Calculated properties

At the DFT-r2SCAN level, VPt6Sb (space group P4/mmm) shows a field gradient Vzz (V) of -1.15 ×10²¹ V/m², a field gradient's asymmetry (V) of 0.00, a quadrupole coupling size (V) of 1.44 MHz, a highest NQR line (V) of 0.309 MHz, a field gradient Vzz (Sb) of 1.24 ×10²¹ V/m² and a field gradient's asymmetry (Sb) of 0.00. At the DFT-r2SCAN level, PdAg2Cl6 (space group Pnnm, no. 58) shows an energy above hull of 0.0 meV/atom, a cohesive energy of 2.59 eV/atom and a density of 4.06 g/cm³. At the DFT-r2SCAN level, Zr5Mg3 (space group Pmm2, no. 25) shows a unscreened plasma energy of free electrons of 2.11 eV, a least unscreened plasma energy over polarisations of 1.30 eV, a lowest plasmon of 14.72 eV, a plasmonic quality −ε1/ε2 at 633 nm of 0.29, a sunlight absorbed by an opaque piece of 37 % and a daylight through a 10 nm film of 21 %. At the r2SCAN+U level, CoGd2BaO5 (space group Immm, no. 71) shows an elastic constant (C44) of 43.6 GPa, an elastic constant (C55) of 88.5 GPa and an elastic constant (C66) of 40.9 GPa. According to DFT-r2SCAN, GaAgSc (space group P63/mmc, no. 194) has a plasma frequency of 5.14 eV, a rms Fermi velocity of 5.68 ×10⁵ m/s, a resistivity times mean free path of 11.4 ×10⁻¹⁶ Ω m², a lowest plasma frequency of 4.19 eV, a highest plasma frequency of 6.64 eV and a resistivity times mean free path along best axis of 7.33 ×10⁻¹⁶ Ω m². At the DFT-r2SCAN level, HfSeS (space group P3m1, no. 156) shows a r2SCAN gap without the coupling of 1.02 eV. At the DFT-r2SCAN level, Pd2Ni7Fe3 (space group C2/m, no. 12) shows a volume of 11.7 Å³ per atom. According to DFT-r2SCAN, Ga2Au2HfBa (space group P-6m2, no. 187) has a mean Bader charge (Ba) of 1.32 e, a mean Bader charge (Hf) of 1.70 e, a mean Bader charge (Au) of -1.32 e and a mean Bader charge (Ga) of -0.19 e.